According to HSE06+SOC, CuC2NH2Br (P-1) has a Seebeck coefficient S (undoped, DOS scattering, 900 K) of 581 μV/K.
According to r2SCAN+SOC, C8H16Au2N8Zn (C2/m) has a Seebeck coefficient S (undoped, DOS scattering, 900 K) of -29 μV/K.
According to HSE06+SOC, Bi2Ge3S6 (R3m) has a Seebeck coefficient S (undoped, DOS scattering, 300 K) of -8 μV/K and a Seebeck coefficient S (undoped, DOS scattering, 600 K) of 3 μV/K.
According to r2SCAN+SOC, NiWP2 (P63/mmc) (remark: The undoped crystal's own electrons and holes change the coefficient by 10 μV/K or more up to 10²¹ per cm³ at 300 K, up to 10²¹ at 600 K and up to 10²¹ at 900 K, and the second set's often at heavier doping and lower temperature too. Those values, of which some even have their sign reversed, hang on the overlap, and on giving electrons and holes the same relaxation time. r2SCAN can close a real gap. HSE06 gives these bands no gap) has a Seebeck coefficient S (undoped, DOS scattering, 300 K) of 3 μV/K and a Seebeck coefficient S (undoped, DOS scattering, 600 K) of 8 μV/K.